PBEsol+U gives Ba2NiPtO6 (P3m1) (remark: doubtful: it includes the strain energy of another functional's geometry) a mixing enthalpy with respect to P63mc BaNiO3 and P63mc BaPtO3 of 1.206 meV per atom.